## gas-phase reaction Mn(Me-amd)2 → Mn(Me-amd) + Me-amd, Me-amd: N,N'-dimethylacetamidinato
a collision-limit estimate on r2SCAN-D4//PBE0-D3(BJ) results
remark: not checked against measurements
log10 of an upper bound on the high-pressure rate constant in s⁻¹ (200 °C): -19.0
log10 of an upper bound on the high-pressure rate constant in s⁻¹ (300 °C): -12.1
log10 of an upper bound on the high-pressure rate constant in s⁻¹ (400 °C): -7.3

## gas-phase reaction Hf(vinyl)(OMe)3 → Hf(OMe)3 + vinyl
a collision-limit estimate on ωB97M(2)//PBE0-D3(BJ) results
remark: not checked against measurements
log10 of an upper bound on the high-pressure rate constant in s⁻¹ (200 °C): -20.1
log10 of an upper bound on the high-pressure rate constant in s⁻¹ (300 °C): -13.2
log10 of an upper bound on the high-pressure rate constant in s⁻¹ (400 °C): -8.3

## gas-phase reaction InMe2(CF3) → InMe2 + CF3
a collision-limit estimate on CCSD(T)//PBE0-D3(BJ) results
remark: not checked against measurements
log10 of an upper bound on the high-pressure rate constant in s⁻¹ (200 °C): -11.6
log10 of an upper bound on the high-pressure rate constant in s⁻¹ (300 °C): -6.4
log10 of an upper bound on the high-pressure rate constant in s⁻¹ (400 °C): -2.7

## gas-phase reaction [IrCl(CO)2]2 → 2 IrCl(CO)2
a collision-limit estimate on PBE0-D3(BJ) results
remark: not checked against measurements
log10 of an upper bound on the high-pressure rate constant in s⁻¹ (200 °C): -5.7
log10 of an upper bound on the high-pressure rate constant in s⁻¹ (300 °C): -1.2
log10 of an upper bound on the high-pressure rate constant in s⁻¹ (400 °C): 1.8

## gas-phase reaction [Ga(SiH3)3]2 → 2 Ga(SiH3)3
a collision-limit estimate on ωB97M-V//PBE0-D3(BJ) results
remark: not checked against measurements
log10 of an upper bound on the high-pressure rate constant in s⁻¹ (200 °C): 9.8
log10 of an upper bound on the high-pressure rate constant in s⁻¹ (300 °C): 11.4
log10 of an upper bound on the high-pressure rate constant in s⁻¹ (400 °C): 12.6

## gas-phase reaction SiH3Ph → SiH3 + Ph
a collision-limit estimate on r2SCAN-D4//PBE0-D3(BJ) results
remark: not checked against measurements
log10 of an upper bound on the high-pressure rate constant in s⁻¹ (200 °C): -22.8
log10 of an upper bound on the high-pressure rate constant in s⁻¹ (300 °C): -15.6
log10 of an upper bound on the high-pressure rate constant in s⁻¹ (400 °C): -10.6

## gas-phase reaction Ru(CO)4(PF3) → Ru(CO)3(PF3) + CO
a collision-limit estimate on PBE0-D3(BJ) results
remark: not checked against measurements
log10 of an upper bound on the high-pressure rate constant in s⁻¹ (200 °C): 1.2

## gas-phase reaction Mo(PF3)6 → Mo(PF3)5 + PF3
a collision-limit estimate on r2SCAN-D4//PBE0-D3(BJ) results
remark: not checked against measurements
log10 of an upper bound on the high-pressure rate constant in s⁻¹ (200 °C): 0.8

## gas-phase reaction NbCl5(NCMe) → NbCl5 + MeCN, NCMe: acetonitrile
a collision-limit estimate on ωB97M-V//PBE0-D3(BJ) results
remark: not checked against measurements
log10 of an upper bound on the high-pressure rate constant in s⁻¹ (200 °C): 9.7
log10 of an upper bound on the high-pressure rate constant in s⁻¹ (300 °C): 11.1
log10 of an upper bound on the high-pressure rate constant in s⁻¹ (400 °C): 12.0

## the gas-phase reaction InMe2(SiH3) → InMe2 + SiH3
a collision-limit estimate on CCSD(T)//PBE0-D3(BJ) results
remark: not checked against measurements
log10 of an upper bound on the high-pressure rate constant in s⁻¹ (200 °C): -10.7
log10 of an upper bound on the high-pressure rate constant in s⁻¹ (300 °C): -5.7
log10 of an upper bound on the high-pressure rate constant in s⁻¹ (400 °C): -2.2

## gas-phase reaction Zr(nPr)(OMe)3 → Zr(OMe)3 + nPr
a collision-limit estimate on ωB97M-V//PBE0-D3(BJ) results
remark: not checked against measurements
log10 of an upper bound on the high-pressure rate constant in s⁻¹ (400 °C): -1.7

## the gas-phase reaction Ti(NHMe)(OMe)3 → Ti(OMe)3 + NHMe
a collision-limit estimate on PBE0-D3(BJ) results
remark: not checked against measurements
log10 of an upper bound on the high-pressure rate constant in s⁻¹ (200 °C): -13.7
log10 of an upper bound on the high-pressure rate constant in s⁻¹ (300 °C): -7.9
log10 of an upper bound on the high-pressure rate constant in s⁻¹ (400 °C): -3.9

## gas-phase reaction MgCp(SiH3) → MgCp + SiH3
a collision-limit estimate on CCSD(T)//PBE0-D3(BJ) results
remark: not checked against measurements
log10 of an upper bound on the high-pressure rate constant in s⁻¹ (200 °C): -10.8
log10 of an upper bound on the high-pressure rate constant in s⁻¹ (300 °C): -5.8
log10 of an upper bound on the high-pressure rate constant in s⁻¹ (400 °C): -2.3

## gas-phase reaction VCl3(NHMe) → VCl3 + NHMe
a collision-limit estimate on CCSD(T)//PBE0-D3(BJ) results
remark: not checked against measurements; the program warned about an electronic state
log10 of an upper bound on the high-pressure rate constant in s⁻¹ (200 °C): -13.9
log10 of an upper bound on the high-pressure rate constant in s⁻¹ (300 °C): -8.1
log10 of an upper bound on the high-pressure rate constant in s⁻¹ (400 °C): -4.1

## gas-phase reaction Ru(allyl)2(cod) → Ru(allyl)(cod) + allyl, cod: 1,5-cyclooctadiene
a collision-limit estimate on CCSD(T)//PBE0-D3(BJ) results
remark: not checked against measurements; the program warned about an electronic state
log10 of an upper bound on the high-pressure rate constant in s⁻¹ (400 °C): 0.5

## gas-phase reaction Sc(C5Me5)3 → Sc(C5Me5)2 + C5Me5
a collision-limit estimate on r2SCAN-D4//PBE0-D3(BJ) results
remark: not checked against measurements
log10 of an upper bound on the high-pressure rate constant in s⁻¹ (200 °C): 10.1
log10 of an upper bound on the high-pressure rate constant in s⁻¹ (300 °C): 12.3